First-principles data

| formula | symmetry | system | experiment | functional | remark | result |
|---|---|---|---|---|---|---|
| Ti$_4$AuC$_2$Sb | P$\bar{6}$m2 | - | - | HSE06 | doubtful: it includes the strain energy of another functional's geometry | energy of formation -0.76 eV/atom |
| gamma-TiAl | P4/mmm | Fe replacing Al (Fe$_\text{Al}$), 12.5% Fe | - | r2SCAN | doubtful: the cells may be in different spin or electronic states, so their differences needn't come from the stated change | lattice constant a 2.814 Å; lattice constant c 4.036 Å; mean distance from the doped site to its 12 nearest neighbours 2.794 Å; change in volume per atom -0.497 % |
| Pt2AuSn4 | R-3m | Al substituting for Sn (6-fold site), 1 in 16 | - | HSE06 | - | density of states within about 0.4 eV of the Fermi level 0.286 states/eV per atom |
| Rb$_2$RhF$_6$ (11$\bar{2}$0) | P$\bar{3}$m1 | 5.9 Å film | - | HSE06 | - | ionization energy 7.43 eV |
| TiS$_2$ | I4$_1$/amd | Sc replacing Ti (Sc$_\text{Ti}$), 1 in 8 | - | LDA+SOC | - | substitution energy -0.19 eV |
| Nb$_2$V$_2$C$_3$ (110) | C2/m | 8.7 Å film | - | PBEsol | - | density of states within about 0.2 eV of the Fermi level 0.646 states/eV per atom |
| Ti$_2$WCo$_3$Ge$_3$ (010) | Amm2 | 15.7 Å film | - | HSEsol | - | density of states within about 0.2 eV of the Fermi level 0.215 states/eV per atom; spin polarisation near the Fermi level 24.34 %; largest spin moment on one atom 1.797 μB |
| SrCa2LaIr | P4/mmm | neutral Ca vacancy (site 2 of 2), 30-atom cell, from the pure elements | - | PBEsol | - | defect formation energy 1.33 eV |
| Au$_3$Sn$_2$Sb$_2$ (110) | C2/m | 4.0 Å film | - | PBEsol | - | mean distance to the nearest neighbour 2.658 Å; distance between the film's outermost nuclei 2.791 Å; shortest distance between two atoms 2.616 Å |
| Be$_2$SeTe (110) | I$\bar{4}$2d | 11.4 Å film | - | PBEsol+D3 | - | electron affinity 3.70 eV |
| InAu$_2$Sb (110) | P4/mmm | 8.4 Å film | - | r2SCAN | - | surface energy 0.43 J/m2 |
| PbCO$_2$Cl (110) | C2/m | 12.4 Å film | - | r2SCAN | - | ionization energy 6.77 eV |
| Al2B3As3Sb2 | C2 | Ga substituting for Al (site 2 of 2), 1 in 10 | - | r2SCAN | - | substitution energy 0.07 eV |
| CsRbTlSb (010) | Imm2 | 9.3 Å film | - | r2SCAN+SOC | - | electron affinity 1.87 eV |
| NaBaHgBi | F-43m | (110) surface, 8.5 Å film | - | HSE06 | - | electron affinity 3.02 eV |
| MgCd5S2Te4 | P1 | neutral Te vacancy (site 2 of 4), 24-atom cell, from the pure elements | - | HSE06 | doubtful: it includes the strain energy of another functional's geometry | defect formation energy 2.36 eV |
| Hf$_3$Si$_2$ | P4/mbm | Sn replacing Si (Sn$_\text{Si}$), 1 in 12 | - | AM05 | - | density of states within about 0.4 eV of the Fermi level 0.669 states/eV per atom |
| ZnOsF6 | R-3 | Nb substituting for Os, 1 in 4 | - | r2SCAN | - | lattice constant a 5.037 Å; lattice constant c 13.95 Å; mean distance from the doped site to its 6 nearest neighbours 1.919 Å; change in volume per atom 1.615 % |
| β-Nb$_2$C | P$\bar{3}$1m | Ce replacing Nb (Ce$_\text{Nb}$), 1 in 18 | - | HSE06 | doubtful: it includes the strain energy of another functional's geometry | substitution energy 2.48 eV |
| YFe$_2$Ge$_2$ | I4/mmm | - | - | PBEsol | - | volume 15.5 Å³/atom |
| SrMg$_2$InGe (100) | I4mm | 6.8 Å film | - | PBEsol | - | surface energy 0.90 J/m2 |
| La$_3$Pd$_4$Ga$_4$ | Immm | - | - | PET-MAD-S 1.6 (machine-learned potential) | doubtful: it relaxed to a cell whose proportions differ from the given one's by over 8% | bulk modulus 78 GPa |
| FePd$_5$Sb | P4/mmm | neutral Fe-on-Pd antisite defect (Fe$_\text{Pd}$) (10-fold site), 28-atom cell, from the pure elements | - | MACE-MPA-0 (machine-learned potential) | - | defect formation energy 0.80 eV |
| ScHfRhZn | F$\bar{4}$3m | neutral Zn vacancy defect (v$_\text{Zn}$), 32-atom cell | - | r2SCAN | - | mean outward shift of the defect site's first shell of neighbours -0.081 Å; largest shift of a host atom 0.102 Å |
| ZrVSb | - | (100) slab, about 8 Å thick (on the ordered crystal's own axes), with As for the outermost Sb | - | PBEsol+DMFT | - | calculated band gap 0.00 eV |
| Y$_5$Ir$_4$Pd | P4/mmm | neutral Ir-on-Pd antisite defect (Ir$_\text{Pd}$), 40-atom cell, from the pure elements | - | PBEsol | - | defect formation energy 0.28 eV |
| ZrRh$_3$Ge$_2$ | P6$_3$/mmc | neutral Rh vacancy defect (v$_\text{Rh}$) (11-fold site), 36-atom cell, from the pure elements | - | HSE06 | doubtful: it includes the strain energy of another functional's geometry | defect formation energy 3.08 eV |
| BaZrGeO$_5$ | C2/c | neutral interstitial H (H$_\text{i}$), 32-atom cell, from the pure elements | - | HSE06 | doubtful: it includes the strain energy of another functional's geometry | defect formation energy 2.26 eV |
| B11 TiAg | - | Ni replacing Ag (Ni$_\text{Ag}$), 12.5% Ni | - | HSEsol | - | density of states within about 0.4 eV of the Fermi level 0.345 states/eV per atom |
| Zr$_3$Ga$_3$Al | - | (100) slab, about 10 Å thick (on the ordered crystal's own axes) | - | HSE06 | - | work function 3.75 eV |
| MgZn$_7$S$_5$Te$_3$ | Cm | Hg replacing Zn (Hg$_\text{Zn}$) (site 4 of 7), 1 in 14 | - | PBEsol | - | calculated widest gap near the Fermi level 0.728 eV; calculated gap between filled and empty levels 0.728 eV |
| andalusite (Al$_2$SiO$_5$) | - | - | band gap = 9.2 eV (andalusite, 300 K, normal-incidence specular reflectance) | HSE06 | - | calculated widest gap near the Fermi level 6.855 eV; calculated gap between filled and empty levels 6.855 eV |